Computed values

| crystal | symmetry | case | method | average volume per atom [A^3/atom] |
|---|---|---|---|---|
| VMn2Ge | P4/mmm | +2.4% biaxial strain in the (100) plane | MACE-MPA-0 (machine-learned potential) | 13 |